wz-GaN:Li,Ta with 12.5% Li and 12.5% Ta as percentages of all cation sites (zero pressure, single Ga36Li6Ta6N48 SQS realization, uniform (no nucleation or domain walls) switching through the layered hexagonal structure) was studied in PBEsol (remark: not checked against measurements), where its switching barrier equals 195.1 meV per formula unit, its energy of the reversed state relative to the start, with the dopants left in place equals -12.6 meV per formula unit and its spontaneous polarization (half the charge switched along c) equals 115.1 μC/cm².
TiSi2 [Cmcm] (C49 structure, axes a < c < b, in tension along [001], other stresses relaxed) was studied in r2SCAN (remark: past the first instability in r2SCAN), where its transverse strain (along [100], at 15% tensile strain) equals -3.9 %, its transverse strain (along [100], at 17.5% tensile strain) equals -4.7 %, its transverse strain (along [100], at 20% tensile strain) equals -5.5 % and its transverse strain (along [100], at 22.5% tensile strain) equals -6.8 %.
interstitial O in amorphous Ga-Zn-O with an Ga/Zn atomic ratio of 1/2 (site whose charge-0 minimum is a peroxide ion, with neighbours Zn (1.96 Å), Ga (1.98 Å) for one O and Ga (1.89 Å), Zn (2.08 Å) for its partner O) was studied in r2SCAN (remark: a learned potential made the glass; not checked against measurements, and a related check on crystals missed; the RPA puts such levels lower in energy; one site in one model), where its transition level below conduction band (0/-2) equals 1.42 eV.
clean alpha-phase Al2O3(1-102) substrate after WF6 adsorption (undissociated, 0.82 molecules/nm²) was studied in HSE06-D3//r2SCAN+rVV10 (remark: not checked against measurements; partly dissociated, with a bond stretched by over 18%; a bond of the surface opens), where its adsorption energy (negative if bound) equals -3.25 eV.
A Ga atom (bonded to 4 O; to 5 O without the defect; 3.04 Å from the defect) at interstitial H (charge +1; as a hydroxyl; nearest metals Ga at 2.4 Å, Ga at 2.5 Å, Ga at 2.9 Å, Ga at 3.0 Å and Ga at 3.0 Å) in amorphous gallium zinc oxide with an atomic Ga:Zn ratio of 5:1 was studied in LAK on r2SCAN geometries (remark: such values missed their lab check; a learned potential made the glass), where its quadrupole coupling C_Q of ⁷¹Ga equals -23.8 MHz.
interstitial H near the interface of Al2O3 on cation-terminated In0.5Ga0.5As(001) (4.4 Å into the amorphous Al2O3 from interface 1, the upper cation-terminated (001) face of In0.5Ga0.5As against Al2O3, bonded to 1 O at charge +1, bonded to 1 Al at charge -1) was studied in HSE06 (remark: one site in one model; one charge is only metastable; this method missed its lab check), where its transition level above valence band of In0.5Ga0.5As (0/-1) equals -0.69 eV, its transition level below conduction band of In0.5Ga0.5As (0/-1) equals 1.21 eV, its transition level above valence band of amorphous Al2O3 (0/-1) equals 1.48 eV and its transition level below conduction band of amorphous Al2O3 (0/-1) equals 3.96 eV.
gaseous CHFI2 (name: fluorodiiodomethane) was studied in binary-encounter-Bethe (BEB) theory on G0W0 levels//ωB97X-D3(BJ) (remark: not checked against measurements), where its electron-impact ionization rate coefficient (Maxwellian electrons, kT = 2 eV) equals 6.1e-16 m³/s, its electron-impact ionization rate coefficient (Maxwellian electrons, kT = 3 eV) equals 4.5e-15 m³/s, its electron-impact ionization rate coefficient (Maxwellian electrons, kT = 5 eV) equals 2.5e-14 m³/s and its electron-impact ionization rate coefficient (Maxwellian electrons, kT = 10 eV) equals 1.1e-13 m³/s.
A Zn atom (bonded to 4 O at 1.93 to 2.01 Å) (the lower in coupling of 2 such) in amorphous indium zinc oxide with an atomic In:Zn ratio of 1:5 (pristine, quenched model 4) was studied in LAK on r2SCAN geometries (remark: such values missed their lab check; a learned potential made the glass), where its quadrupole coupling C_Q of ⁶⁷Zn equals -11.0 MHz.
As substituting for O in wurtzite ZnO [No. 186] (N↑ − N↓ equivalent to 1 μB at q = +4 and 0 μB at q = +3) was studied in HSE06 (remark: it has rearranged away from the named sites; one charge is never the lowest (negative U); the same atoms are lower as another defect; an unsure charge correction; such values missed their lab check), where its emission width at 0 K (electron capture at charge +4) equals 0.42 eV.
A Si antisite on the Hf site complexed with Al substituting for Si in HfSiO4 [No. 141] (charge -2, spin 1/2, about C1 symmetry, nucleus: O with 2 Si at 1.65 to 1.77 Å and 1 Hf at 2.25 Å, 1.77 Å from the atom with the most spin) was studied in r2SCAN on HSE06 geometries (remark: in a test radical the isotropic part was over 25% off the all-electron value), where its isotropic ¹⁷O hyperfine coupling a equals -17.5 MHz and its axial ¹⁷O hyperfine coupling b (A∥ = a + 2b) equals -5.66 MHz.
Within r2SCAN+rVV10, the etch step *RuO2F + *F → RuO2F2(g) (the Ru is an adatom, and takes F from the terrace) on Ru(10-10) with 1.1 F per nm² on its terrace (0.92 nm² cell) (remark: r2SCAN+rVV10's magnetism here may be an artefact; the initial surface has a lower form) is found to have a zero-point correction to the activation barrier of -0.01 eV and a zero-point correction to the reaction energy (to the separated products) of 0.00 eV.
W interstitial migration in HfC [No. 225] was studied in r2SCAN, where its Bader charge of W (in the lowest state) equals 1.11 e, its magnetic moment of W (in the lowest state) equals 0 μB, its relaxation volume (in the lowest state) equals 29.4 Å³, its shortest W-C distance (in the lowest state) equals 1.97 Å and its shortest W-Hf distance (in the lowest state) equals 2.49 Å.